Relaxed structures from a DFT study of one O atom on free-standing graphene with a six-atom hole (one ring) whose 6 rim atoms each carry one F

They can include metastable forms, forms that only their symmetry keeps from distorting, and reference structures, such as a clean host or a free molecule. Many lattices were held, and may come from another functional. Learned potentials proposed many of the starting structures, and made any amorphous part.

A sheet (66 C, 6 F and 1 O atoms), relaxed in r2SCAN+rVV10:
73
Lattice="14.7365 0 0 -7.3683 12.7622 0 0 0 14" pbc="T T F"
F 13.278 0.878 5.637
F 7.401 11.06 5.643
F 1.573 0.908 5.983
C 12.206 1.478 6.177
C 7.383 9.832 6.182
C -2.453 7.093 6.31
C 0.006 7.099 6.304
C -1.222 7.804 6.277
C 1.232 7.805 6.296
C -1.218 9.219 6.305
C 1.231 9.22 6.275
C 3.683 9.219 6.305
C 0.006 9.928 6.297
C 2.458 9.929 6.286
C 2.456 11.344 6.305
C 11.051 0.723 6.383
C 12.27 2.849 6.41
C -1.222 4.981 6.376
C -2.457 5.679 6.353
C 0.006 5.684 6.395
C 2.46 7.095 6.358
C -3.679 7.796 6.356
C 3.687 7.799 6.356
C -3.666 9.215 6.381
C 6.151 9.21 6.387
C 8.602 9.202 6.417
C -2.444 9.927 6.397
C 4.908 9.925 6.409
C 0.005 11.347 6.358
C 1.229 12.057 6.354
C 3.68 12.051 6.408
C 8.599 0.708 6.476
C 9.823 1.426 6.486
C 9.818 2.84 6.509
C 8.586 3.544 6.549
C -1.227 3.572 6.498
C 11.042 3.55 6.491
C 1.226 4.978 6.532
C 8.591 4.96 6.545
C 11.053 4.97 6.46
C 2.457 5.682 6.487
C 9.823 5.672 6.497
C 4.912 7.094 6.478
C 7.368 7.083 6.512
C 9.83 7.087 6.463
C 6.146 7.795 6.49
C 8.596 7.789 6.495
C -4.889 9.915 6.507
C -2.445 11.336 6.535
C -1.22 12.051 6.487
C 6.153 0.699 6.587
C 7.373 1.412 6.555
C 7.364 2.832 6.588
C 6.128 3.539 6.627
C 3.681 4.98 6.588
C 6.134 4.962 6.589
C 4.909 5.681 6.555
C 7.362 5.664 6.551
C 4.829 11.297 6.645
C 4.921 1.401 6.711
C 4.906 2.833 6.691
C 3.673 3.564 6.711
C 1.225 3.575 6.79
C -3.66 12.037 6.795
C 3.728 0.688 6.854
C 2.46 2.885 6.853
C -0.043 2.953 6.891
C -4.833 11.249 6.899
C 2.47 1.427 7.141
F 5.862 11.895 7.255
F -0.183 1.774 7.476
F -5.925 11.72 7.483
O 2.112 1.227 8.363

A sheet (66 C, 6 F and 1 O atoms), relaxed in r2SCAN+rVV10:
73
Lattice="14.7365 0 0 -7.3683 12.7622 0 0 0 14" pbc="T T F"
F 13.261 0.823 5.782
F 1.47 0.817 5.864
F 7.334 11.045 6.149
C 12.193 1.459 6.297
C 0.009 7.089 6.325
C -1.219 7.792 6.3
C -1.215 9.208 6.294
C 1.23 9.21 6.336
C 0.004 9.921 6.286
C -0.003 11.345 6.329
C 2.538 1.451 6.381
C -1.221 4.965 6.388
C 1.233 4.966 6.45
C -2.456 5.669 6.405
C 0.005 5.671 6.378
C -2.45 7.079 6.36
C 1.234 7.797 6.358
C -2.441 9.917 6.365
C 2.452 9.923 6.435
C -2.444 11.329 6.397
C 2.44 11.34 6.424
C -1.225 12.053 6.394
C 1.215 12.059 6.388
C 8.584 0.707 6.519
C 11.026 0.717 6.496
C 12.268 2.833 6.495
C -1.226 3.553 6.529
C 11.052 4.964 6.549
C 2.465 5.67 6.512
C 2.469 7.092 6.479
C -3.678 7.787 6.46
C -3.659 9.204 6.468
C 3.699 0.711 6.57
C 6.144 0.705 6.551
C 4.92 1.421 6.633
C 7.361 1.417 6.583
C 9.807 1.428 6.559
C 2.464 2.832 6.578
C 9.815 2.842 6.594
C 11.042 3.544 6.579
C 1.227 3.555 6.587
C 9.831 5.67 6.632
C 9.838 7.084 6.621
C 3.682 7.798 6.623
C 3.673 9.225 6.597
C -3.662 12.036 6.59
C 3.642 12.052 6.583
C 4.916 2.835 6.675
C 7.363 2.839 6.662
C 3.688 3.54 6.669
C 6.143 3.545 6.705
C 8.587 3.554 6.652
C 3.682 4.961 6.657
C 8.593 4.964 6.699
C 4.908 5.666 6.745
C -4.87 9.905 6.704
C -0.009 2.943 6.811
C 6.14 4.962 6.766
C 7.366 5.673 6.78
C 4.906 7.082 6.794
C 8.615 7.803 6.765
C 8.655 9.189 6.769
C 7.357 7.092 6.864
C 4.858 9.947 6.872
C 7.394 9.907 6.91
C -4.773 11.289 6.93
C 6.128 7.763 6.968
C 4.766 11.325 6.99
C 6.108 9.217 7.119
F -0.025 1.758 7.444
F -5.755 11.898 7.619
F 5.709 12.037 7.624
O 6.892 9.869 8.218

A sheet (66 C, 6 F and 1 O atoms, net moment 2 μB), relaxed in r2SCAN+rVV10:
73
Lattice="14.7365 0 0 -7.3683 12.7622 0 0 0 14" pbc="T T F"
F 1.509 0.87 5.013
F 13.231 0.87 5.016
F 7.367 11.02 5.02
C 2.55 1.472 5.618
C 12.189 1.471 5.619
C 7.368 9.818 5.625
C 0 5.677 5.725
C -2.459 7.088 5.745
C 0 7.095 5.686
C 2.46 7.088 5.746
C -1.227 7.8 5.684
C 1.227 7.8 5.685
C -1.224 9.214 5.685
C 1.224 9.214 5.686
C -2.453 9.924 5.725
C 0 9.924 5.684
C 2.452 9.924 5.727
C 0 11.347 5.744
C -1.226 4.97 5.759
C 1.227 4.971 5.758
C -2.461 5.674 5.8
C 2.462 5.675 5.801
C -3.685 7.793 5.801
C 3.685 7.793 5.804
C -3.677 9.215 5.76
C 3.677 9.214 5.762
C -2.451 11.338 5.759
C 2.45 11.339 5.759
C -1.224 12.056 5.799
C 1.223 12.056 5.799
C 3.696 0.718 5.855
C 11.041 0.717 5.855
C 2.47 2.842 5.854
C 12.268 2.841 5.856
C -1.226 3.558 5.869
C 1.228 3.559 5.867
C 6.142 9.202 5.862
C 8.595 9.202 5.859
C -4.901 9.921 5.871
C 4.9 9.92 5.874
C -3.674 12.045 5.869
C 3.673 12.045 5.869
C 6.145 0.705 5.952
C 8.592 0.705 5.951
C 4.918 1.423 5.984
C 7.368 1.414 6.012
C 9.819 1.423 5.984
C 4.917 2.838 6.025
C 9.822 2.837 6.025
C 3.692 3.547 5.985
C 11.046 3.547 5.985
C 3.684 4.969 5.954
C 11.054 4.968 5.954
C 4.909 5.674 6.015
C 9.828 5.673 6.014
C 4.907 7.087 5.957
C 7.369 7.085 6.029
C 9.83 7.087 5.955
C 6.142 7.791 5.991
C 8.595 7.791 5.989
C 7.369 2.837 6.075
C 0.002 2.938 6.088
C 6.145 3.547 6.074
C 8.592 3.547 6.074
C 6.142 4.962 6.078
C 8.596 4.962 6.077
C 7.369 5.666 6.076
C -4.827 11.295 6.091
C 4.824 11.293 6.092
F 0.005 1.72 6.661
F -5.881 11.903 6.664
F 5.876 11.905 6.666
O 14.63 0.027 8.988

A sheet (66 C, 6 F and 1 O atoms), relaxed in r2SCAN+rVV10:
73
Lattice="14.7365 0 0 -7.3683 12.7622 0 0 0 14" pbc="T T F"
F 3.37 1.955 5.494
O 1.44 0.837 6.678
F 13.227 0.829 6.845
F 7.33 11.039 6.843
C 2.451 1.418 7.068
C 12.171 1.447 7.388
C -0.026 7.081 7.443
C -1.254 7.786 7.432
C 1.202 7.788 7.448
C -1.25 9.2 7.441
C 7.338 9.816 7.388
C -0.024 9.911 7.447
C 3.687 0.684 7.494
C 2.435 2.853 7.497
C -1.248 4.954 7.487
C 1.205 4.965 7.521
C -2.483 5.657 7.52
C -0.024 5.665 7.481
C 2.433 5.665 7.538
C -2.483 7.075 7.477
C 2.432 7.082 7.496
C -3.711 7.784 7.521
C 3.658 7.784 7.548
C -3.703 9.205 7.486
C 1.201 9.202 7.454
C 3.652 9.202 7.531
C -2.475 9.911 7.477
C 2.426 9.91 7.5
C -2.467 11.324 7.518
C -0.02 11.329 7.493
C 2.426 11.324 7.531
C -1.247 12.038 7.535
C 1.201 12.039 7.545
C 6.119 0.687 7.643
C 11.016 0.7 7.621
C 4.89 1.391 7.61
C 4.884 2.82 7.637
C 12.244 2.822 7.593
C -1.246 3.535 7.59
C 1.219 3.546 7.61
C 3.65 3.541 7.614
C 3.654 4.957 7.646
C 6.115 9.19 7.622
C 8.565 9.192 7.593
C -4.931 9.917 7.592
C -3.691 12.046 7.609
C 8.567 0.69 7.673
C 7.342 1.397 7.701
C 9.791 1.408 7.712
C 7.337 2.816 7.742
C 9.792 2.822 7.728
C 6.1 3.523 7.725
C 8.56 3.528 7.749
C 11.018 3.53 7.697
C 6.107 4.947 7.743
C 8.564 4.945 7.749
C 11.027 4.95 7.653
C 4.882 5.661 7.703
C 9.797 5.657 7.7
C 4.881 7.074 7.676
C 7.34 7.069 7.729
C 9.8 7.075 7.654
C 6.114 7.776 7.714
C 8.566 7.778 7.698
C 4.875 9.906 7.654
C 3.648 12.031 7.655
C -0.024 2.911 7.828
C 7.335 5.65 7.75
C -4.861 11.287 7.828
C 4.796 11.277 7.896
F -0.036 1.755 8.495
F -5.871 11.858 8.49
F 5.831 11.874 8.506

A sheet (66 C, 6 F and 1 O atoms), relaxed in r2SCAN+rVV10:
73
Lattice="14.7365 0 0 -7.3683 12.7622 0 0 0 14" pbc="T T F"
F 2.285 1.284 5.248
F 13.21 0.87 6.137
F 7.291 11.09 6.207
C 2.465 1.166 6.656
C 12.173 1.479 6.735
C 7.306 9.846 6.706
C 3.815 0.666 6.919
C 4.978 1.419 6.939
C 2.427 7.064 6.949
C 1.204 7.784 6.949
C 3.65 7.773 6.95
C 3.649 9.198 6.935
C 8.567 9.266 6.875
C 2.433 9.911 6.943
C -4.979 10.048 6.933
C 2.449 11.331 6.948
O 1.634 0 6.991
C 6.188 0.707 7.017
C 11.032 0.717 6.981
C 4.906 2.818 6.966
C 7.358 2.842 7.048
C 12.234 2.848 6.976
C 3.614 3.452 7.019
C 6.118 3.541 7.023
C -1.264 3.561 7.041
C 1.197 4.93 7.013
C 3.633 4.9 7.026
C -1.265 4.986 6.971
C 6.115 4.96 7.047
C 2.424 5.632 6.989
C 4.868 5.635 7.035
C -2.493 5.705 6.985
C -0.028 5.662 6.981
C -2.501 7.128 6.974
C -0.031 7.085 6.961
C 4.874 7.057 7.021
C 7.341 7.101 7.024
C 9.792 7.13 7.018
C -1.252 7.803 6.966
C 6.105 7.777 7.031
C 8.567 7.832 6.993
C -3.734 7.862 6.982
C -1.249 9.222 7.002
C 1.207 9.201 6.954
C 6.106 9.201 6.956
C -3.755 9.312 6.991
C -0.009 9.92 6.984
C 4.869 9.915 7.028
C 0.024 11.336 6.992
C 3.666 12.046 7.031
C -1.181 12.055 7.037
C 1.238 12.054 6.978
C 8.606 0.709 7.058
C 7.392 1.425 7.051
C 9.817 1.432 7.075
C 2.385 2.714 7.07
C 9.8 2.851 7.077
C 1.199 3.495 7.125
C 8.574 3.562 7.07
C 11.015 3.565 7.076
C 8.57 4.979 7.066
C 11.016 4.989 7.06
C 7.338 5.678 7.051
C 9.795 5.698 7.061
C -2.46 9.944 7.063
C -2.391 11.342 7.11
C -3.555 12.094 7.128
C -0.067 2.915 7.291
C 4.809 11.286 7.267
C -4.911 11.593 7.352
F -0.081 1.67 7.785
F 5.85 11.895 7.857
F -5.141 11.478 8.752
